Simulation summary

Calculations on the reaction Si-H* + Hf(NEt2)4 → Si-Hf(NEt2)3* + HNEt2 (ligand exchange on a hydrogen-ended surface) on silicon (100)-(2×1) surface, dimer dangling bonds each saturated by one H (1.18 nm² cell) with transition-state theory on rev-vdW-DF2//r²SCAN+rVV10 (remark: not checked against measurements; a lower path may exist; crowded by its periodic images) yield a log10[k(100 °C)/s⁻¹], starting from the adsorbed state of 4.2, a log10[k(200 °C)/s⁻¹], starting from the adsorbed state of 6.1, a log10[k(300 °C)/s⁻¹], starting from the adsorbed state of 7.3 and a log10[k(400 °C)/s⁻¹], starting from the adsorbed state of 8.1.
Calculations on the reaction O-H* + HfCp(NMe2)3 → O-Hf(C5H5)(NMe2)2* + HNMe2 (first ligand exchange) on hydroxylated monoclinic ZrO2(001), with 7.5 bridging OH per nm² (1.07 nm² cell) with transition-state theory on rev-vdW-DF2//r²SCAN+rVV10 (remark: r2SCAN+rVV10 missed its lab check on barriers; crowded by its periodic images) yield a base-10 log of the elementary-step rate constant, in s⁻¹, from the adsorbed initial state at 100 °C of 10.7, a base-10 log of the elementary-step rate constant, in s⁻¹, from the adsorbed initial state at 200 °C of 10.9, a base-10 log of the elementary-step rate constant, in s⁻¹, from the adsorbed initial state at 300 °C of 11.1 and a base-10 log of the elementary-step rate constant, in s⁻¹, from the adsorbed initial state at 400 °C of 11.2.
Calculations on the reaction O-H* + O-AlMeCl* → (O)2AlCl* + CH4 (later ligand exchange; following O-H* + AlMe2Cl → O-AlMeCl* + CH4; the grafted Al is bonded to one O and one OH of the surface) on amorphous SiO₂ with a surface OH concentration of 4.1 per nm² (1.45 nm² cell) with transition-state theory on rev-vdW-DF2//r²SCAN+rVV10 (remark: r2SCAN+rVV10 missed its lab check on barriers; one patch of a glass that a learned potential made) yield a log10(k/s⁻¹) at 100 °C of -3.3, a log10(k/s⁻¹) at 200 °C of 0.1, a log10(k/s⁻¹) at 300 °C of 2.4 and a log10(k/s⁻¹) at 400 °C of 4.0.
With transition-state theory on r²SCAN+rVV10, we obtain for the reaction PHC(CH3)3* → PH2* + CH2C(CH3)2(g) (β-hydride elimination; the group's β H atom goes to the P atom that bore the alkyl) at the two atoms of one dimer (Ge-PHC(CH3)3 and Ge-H) on otherwise H-covered Ge/Si(001)-(2×1) with 1 ML Ge (2.36 nm² cell) (remark: not checked against measurements; a lower path may exist) a log10(k/s⁻¹) at 400 °C of -4.6, a log10(k/s⁻¹) at 600 °C of -0.2, a log10(k/s⁻¹) at 800 °C of 2.5 and a log10(k/s⁻¹) at 1000 °C of 4.4.
Calculations on the etch step *Ti + *OH + HBr(g) → *Ti-Br + H2O(g) (HBr turning OH into H2O, with its Br going to Ti; once the site has reacted with 1 HBr) on bare tetragonal SrTiO3(001), TiO2-ended (1.21 nm² cell) with transition-state theory on HSE06-D3(BJ)//r²SCAN+rVV10 (remark: not checked against measurements; a barrierless path may exist; the products lie above the transition state; the reference surface relaxed to a lower form) yield a log10 of the kinetic constant in s⁻¹ for the adsorbed molecule passing over the barrier at 25 °C of 7.8, a log10 of the kinetic constant in s⁻¹ for the adsorbed molecule passing over the barrier at 250 °C of 10.0 and a log10 of the kinetic constant in s⁻¹ for the adsorbed molecule passing over the barrier at 600 °C of 11.2.
With transition-state theory on HSE06-D3(BJ)//r²SCAN+rVV10, we obtain for the reaction NH3(g) → NH2* + H* (dissociative adsorption; NH2 goes to the Si atom and H to the C atom) at an atom of a step's edge and a top atom bonded to it (bare C and bare Si) on 4H-SiC(0001) with bilayer-height steps and H termination away from the reaction site (2.62 nm² cell) (remark: r2SCAN+rVV10 missed its lab check on barriers) a log10[k(1100 °C)/s⁻¹], starting from the adsorbed state of 10.6, a log10[k(1350 °C)/s⁻¹], starting from the adsorbed state of 10.9 and a log10[k(1600 °C)/s⁻¹], starting from the adsorbed state of 11.2.
Calculations on the ligand transfer F* + Ga(NMe2)3 → NMe2* + GaF(NMe2)2, which hands NMe2 to a top Hf atom (originally bonded to 5 F and 1 O) on amorphous HfO2 with 6.7 F per nm² (1.19 nm² cell) with transition-state theory on ωB97M-V//r²SCAN+rVV10 (remark: r2SCAN+rVV10 missed its lab check on barriers; a higher saddle may lie on the way; a lower path may exist; one patch of a glass that a learned potential made; the products lie above the transition state; the surface is metastable, as it has a lower form) yield a log10 of the kinetic constant in s⁻¹ for the adsorbed molecule passing over the barrier at 150 °C of -9.7, a log10 of the kinetic constant in s⁻¹ for the adsorbed molecule passing over the barrier at 250 °C of -5.3 and a log10 of the kinetic constant in s⁻¹ for the adsorbed molecule passing over the barrier at 350 °C of -2.3.
Calculations on the reaction N-H* + N-Hf(NMe2)3* → (N)2Hf(NMe2)2* + HNMe2 (later ligand exchange; following N-H* + Hf(NMe2)4 → N-Hf(NMe2)3* + HNMe2; the grafted Hf is bonded to one NH and one NH2 of the surface) on β-Si₃N₄(0001) with 6.0 surface NH₂ and 6.0 surface NH species per square nanometre (1.50 nm² cell) with transition-state theory on ωB97M-V//r²SCAN+rVV10 (remark: r2SCAN+rVV10 missed its lab check on barriers; the products lie above the transition state) yield a log10(k/s⁻¹) at 100 °C of 4.3, a log10(k/s⁻¹) at 200 °C of 6.1, a log10(k/s⁻¹) at 300 °C of 7.2 and a log10(k/s⁻¹) at 400 °C of 8.0.
Calculations on the etch step *PtCl3 + *Cl → PtCl4(g) (the Pt is an adatom, and takes Cl from the terrace) on Pt(111) + 5.6 Cl nm⁻² (terrace) (1.07 nm² cell) with transition-state theory on rev-vdW-DF2//r²SCAN+rVV10 (remark: not checked against measurements; a higher saddle may lie on the way; its electronic state is in doubt; the products lie above the transition state) yield a log10(k/s⁻¹) for barrier crossing at 25 °C of 4.1, a log10(k/s⁻¹) for barrier crossing at 250 °C of 7.7 and a log10(k/s⁻¹) for barrier crossing at 600 °C of 9.7.
With transition-state theory on rev-vdW-DF2//r²SCAN+rVV10, we obtain for the reaction PH2* → PH* + H* (decomposition of an adsorbed fragment; the group's H moves to a surface Ge atom that is two bonds from its site, and its P atom bonds to a surface Ge atom that is two bonds from its site) at the two atoms of one dimer (Ge-PH2 and Ge-H) on otherwise clean Ge(001)-2×1, strained by −1.5% in its plane (2.48 nm² cell) (remark: r2SCAN+rVV10 missed its lab check on barriers; a state with two lone dangling bonds may have a lower, spin-polarized form; its electronic state is in doubt; the path was followed in a higher electronic state) a log10(k/s⁻¹) at 300 °C of 2.3, a log10(k/s⁻¹) at 400 °C of 3.9 and a log10(k/s⁻¹) at 500 °C of 5.1.